| Formula | Symmetry | System | Theory | Remark | Result |
|---|---|---|---|---|---|
| In5NP2As2 | #8 | neutral In vacancy (V_In) (site 2 of 5), 30-atom cell | PBEsol | doubtful: the moment doesn't fit the electron count, so bands are partly filled on this k-mesh | total spin magnetic moment of the cell 1.667 μB; maximum site-projected spin moment 0.369 μB |
| Ga2AlP3 | #156 | S replacing P (S_P) (site 3 of 6), 5.56% S | PBEsol | doubtful | total spin magnetic moment of the cell 0.334 μB; maximum site-projected spin moment 0.019 μB |
| LiCNS | P63mc | Pb substituting for Li, 1 in 8 | PBEsol | - | total spin magnetic moment of the cell 0.999 μB; maximum site-projected spin moment 0.236 μB |
| Mg3CdF8 | Pmmm | neutral H interstitial, 36-atom cell | PBE | doubtful | total spin magnetic moment of the cell 0.332 μB; maximum site-projected spin moment 0.057 μB |
| GeSiO4 | #20 | N replacing O (N_O) (site 1 of 2), 12.5% N | PBE+D3(BJ) | - | total spin magnetic moment of the cell 1 μB; maximum site-projected spin moment 0.932 μB |
| TiTaCo3Al3 | P-4m2 | neutral Ti-on-Ta antisite, 32-atom cell | LDA | doubtful | total spin magnetic moment of the cell 0.030 μB |
| beta-BiI | #12 | Se replacing I (Se_I) (site 2 of 2), 1 in 12 | r2SCAN+D3(BJ)-ATM | doubtful | total spin magnetic moment of the cell 0.000 μB; maximum site-projected spin moment 0.000 μB |
| MgZnSe2 | #160 | Ag replacing Zn (Ag_Zn), 1 in 7 | PBE+D3(BJ) | doubtful | total spin magnetic moment of the cell 0.403 μB; maximum site-projected spin moment 0.069 μB |
| wurtzite LiF | P63mc | S substituting for F, 1 in 18 | LDA | - | total spin magnetic moment of the cell 1 μB; maximum site-projected spin moment 0.766 μB |
| HfGeO4 | #65 | N replacing O (N_O) (next to 1 Ge and 2 Hf), 12.5% N | PBE | - | total spin magnetic moment of the cell 1 μB; maximum site-projected spin moment 0.549 μB |
| MgCoGeO4 | #74 | neutral Ge vacancy (V_Ge), 28-atom cell | PBEsol | - | total spin magnetic moment of the cell 0.000 μB; maximum site-projected spin moment 2.597 μB |
| CdGa2GeN4 | #82 | neutral antisite Ga on the Ge sublattice (Ga_Ge), 32-atom cell | PBEsol | doubtful | total spin magnetic moment of the cell 0.235 μB; maximum site-projected spin moment 0.023 μB |